HSE06 run on monoclinic hafnium oxide [P2₁/c, monoclinic], Nb_Hf-V_O associate, charge +2, spin 1/2, on the O site with 3 Hf at a mean 2.08 Å, about C1 symmetry, nucleus: Nb with 6 O at 1.92 to 2.24 Å, part of the defect and with the most spin (remark: transition-metal guests' couplings missed their lab check; the orbital term is left out, and may be large) finished: axial ⁹³Nb hyperfine coupling b (A∥ = a + 2b) = 58.4 MHz